## interstitial H near the interface of amorphous HfO2 on amorphous Al2O3, 4.5 Å into the amorphous HfO2 from interface 2, bonded to 1 O at charge +1, bonded to 2 Hf at charge -1
DFT-r2SCAN results
remark: one site in one model; the H stays a proton, with its electrons on the stack's own atoms; not converged with the cell's size; the same calculation in HSE06 missed its lab check
effective electron correlation energy, U_eff, of the defect in charge state 0: -2.74 eV

## peroxo species hosting self-trapped holes (charge state +2) in reduced-density a-InGaZnO4 (5.24 g/cm³), mean of sites at the valence band edge
HSE06 (relaxed in HSE06) results
remark: a learned potential made the glass; not checked against measurements, and a related check on crystals missed
correlation energy U including structural relaxation: -0.74 eV

## self-trapped holes (a peroxide at charge +2) in amorphous In-Ga-Zn oxide (In:Ga:Zn = 3:1:2), on atoms within a few Å of an O site at the top of the valence band, originally bonded to Ga at 1.97 Å, Zn at 1.97 Å, Zn at 2.01 Å, Zn at 2.03 Å
DD-PBE0 results
remark: a learned potential made the glass; not checked against measurements, and a related check on crystals missed; a single hole may be bound too weakly; one site in one model
correlation energy U including structural relaxation: -0.63 eV

## interstitial O atom in the vicinity of the a-Al2O3/a-InGa3Zn2O8 interface, 0.9 Å into the amorphous InGa3Zn2O8 from interface 2, bonded to 1 Al + 1 In + 1 O at charge +2, bonded to 1 Ga + 1 In + 1 Zn at charge -2
TASK results
remark: one site in one model; includes a wider rearrangement of the stack; the defect moves or rebonds away from this site; not converged with the cell's size; its depth differs with its charge; the same calculation in HSE06 missed its lab check
effective electron correlation energy, U_eff, of the defect in charge state 0: 0.69 eV
effective electron correlation energy, U_eff, of the defect in charge state -1: 0.02 eV

## peroxide O-O bond arising from self-trapping of holes (net charge +2) in amorphous In-Ga-Zn-O with [In]:[Ga]:[Zn] = 1:1:4, on atoms within a few angstroms of one oxygen site at the valence band top, originally bonded to zinc atoms at 1.87, 1.94 and 1.96 Å
HISS results
remark: a learned potential made the glass; not checked against measurements, and a related check on crystals missed; a single hole may be bound too weakly; one site in one model; a lower form of another sort isn't counted
correlation energy U including structural relaxation: -1.17 eV

## an interstitial O2 molecule in amorphous In-Ga-Zn oxide (In:Ga:Zn = 3:2:1), at a site beside a void where it rests at charge 0 as a triplet O2 molecule, with O bonded to In at 2.50 Å, and O bonded to no metal
DFT-r2SCAN results
remark: a learned potential made the glass; not checked against measurements, and a related check on crystals missed; one site in one model
correlation energy U including structural relaxation: 0.65 eV

## N on O's site in amorphous In-Ga-Zn oxide (In:Ga:Zn = 1:3:2), at an O site originally bonded to Ga at 1.85 Å, In at 2.09 Å, In at 2.09 Å
HISS results
remark: a learned potential made the glass; not checked against measurements, and a related check on crystals missed; a single hole may be bound too weakly; one site in one model
correlation energy U including structural relaxation: 0.24 eV

## interstitial H near the interface of amorphous Al2O3 on amorphous InGaZn4O7, 3.9 Å into the amorphous InGaZn4O7 from interface 2, bonded to 1 O at charge +1, bonded to 1 In + 1 Zn at charge -1
DFT-HSE06 results
remark: one site in one model; includes a wider rearrangement of the stack; its depth differs with its charge; this method missed its lab check
effective electron correlation energy, U_eff, of the defect in charge state 0: -3.64 eV

## oxygen vacancy near the interface of (0001)-oriented GaN with Al2O3, interface 1 between GaN (Ga face, (0001)) and amorphous Al2O3, 3.6 Å into the Al2O3, 3 Al nearest neighbours
DFT-HSE06 results
remark: one site in one model; a lower structure may be missing; this method missed its lab check
effective electron correlation energy, U_eff, of the defect in charge state +1: -0.13 eV

## O vacancy near the SiO2/4H-SiC interface on the polar basal-plane faces, in a-SiO2 5.0 Å from interface 1, the Si-face 4H-SiC(0001)/a-SiO2 interface, site bound to 2 Si
HISS results
remark: one site in one model; the same calculation in HSE06 missed its lab check
effective electron correlation energy, U_eff, of the defect in charge state +1: -1.29 eV

## O vacancy near the interface of a SiO2 layer on the polar faces of GaN, 1.8 Å into the amorphous SiO2 from interface 2, the N face, (000-1), of GaN against SiO2, at a site bonded to 1 Ga + 1 Si
HISS results
remark: one site in one model; the defect moves or rebonds away from this site; not converged with the cell's size; the same calculation in HSE06 missed its lab check
effective electron correlation energy, U_eff, of the defect in charge state +1: -1.44 eV

## O_i in a-In-Ga-O (In:Ga = 1:5), at a site where it rests at charge 0 as a peroxide ion, with O bonded to Ga at 1.94 Å, Ga at 1.95 Å, and O bonded to Ga at 1.94 Å
HSE06 (relaxed in HSE06) results
remark: a learned potential made the glass; not checked against measurements, and a related check on crystals missed; one site in one model; includes a lasting rearrangement of the glass
correlation energy U including structural relaxation: -0.97 eV

## O dangling bond on an O with a single Hf neighbor near the interface of amorphous HfO2 on single-layer WSe2, depth in a-HfO2 = 1.3 Å, relative to interface 1
HSE06+D3(BJ) results
remark: one site in one model; this method missed its lab check
effective electron correlation energy, U_eff, of the defect in charge state 0: -0.38 eV

## H_i close to the Si(001)–Si4O5N2 boundary, d = 2.5 Å into Si from interface 2, 2-fold Si coordination for q = +1, 1-fold for q = -1
DFT-HSE06 results
remark: one site in one model; its depth differs with its charge; this method missed its lab check
effective electron correlation energy, U_eff, of the defect in charge state 0: -0.17 eV

## a Si dangling bond (backed by three Si) near the interface of Al2O3/SiO2 on Si(001), 0.7 Å into the Si from interface 4, the lower (001) face of Si against SiO2
DFT-r2SCAN results
remark: one site in one model; the same calculation in HSE06 failed its lab check
effective electron correlation energy, U_eff, of the defect in charge state 0: 0.84 eV

## N on O's site in amorphous In-Zn oxide (In:Zn = 1:1), at an O site originally bonded to In at 2.08 Å, In at 2.09 Å, In at 2.26 Å, In at 2.33 Å
DFT-HSE06 results
remark: a learned potential made the glass; not checked against measurements, and a related check on crystals missed; a single hole may be bound too weakly; one site in one model; includes a lasting rearrangement of the glass
correlation energy U including structural relaxation: -0.02 eV